ScGaO3 (C2/m) was studied in DFT (r2SCAN) (remark: without LO-TO splitting), where its highest zone-center phonon frequency equals 742 cm-1.

Within hybrid DFT (HSE06), SrScAlO4 (Pnma, No. 62) (remark: without LO-TO splitting) is found to have a highest zone-center phonon frequency of 733 cm-1.

NiHf(BO3)2 (R-3) was studied in r2SCAN+U (remark: without LO-TO splitting), where its highest zone-center phonon frequency equals 1243 cm-1.

Within DFT (r2SCAN), Hf2ZrO6 (P21/c, No. 14) (remark: without LO-TO splitting) is found to have a highest zone-center phonon frequency of 801 cm-1.

Ba4Au2WO6 (P-3m1, No. 164) was studied in DFT (r2SCAN) (remark: without LO-TO splitting), where its highest zone-center phonon frequency equals 800 cm-1.

Within hybrid DFT (HSE06), SrTh(BO3)2 (Pmn21, No. 31) (remark: without LO-TO splitting) is found to have a highest zone-center phonon frequency of 1433 cm-1.

Within DFT (r2SCAN), BaTa2O6 (P63/mcm, No. 193) (remark: without LO-TO splitting) is found to have a highest zone-center phonon frequency of 774 cm-1.

Within DFT (r2SCAN), scheelite-type DyNbO4 (remark: without LO-TO splitting) is found to have a highest zone-center phonon frequency of 801 cm-1.

Within hybrid DFT (HSE06), Tm2Hf2O7 (P1, No. 1) (remark: without LO-TO splitting) is found to have a highest zone-center phonon frequency of 815 cm-1.

Within DFT (r2SCAN), Sc2GaAlO6 (P21/c, No. 14) (remark: without LO-TO splitting) is found to have a highest zone-center phonon frequency of 706 cm-1.

La2O2(SO4) (C2/c) was studied in hybrid DFT (HSE06) (remark: without LO-TO splitting), where its highest zone-center phonon frequency equals 1179 cm-1.

Within hybrid DFT (HSE06), La6MgO4(PO4)4 (P-1) (remark: without LO-TO splitting) is found to have a highest zone-center phonon frequency of 1135 cm-1.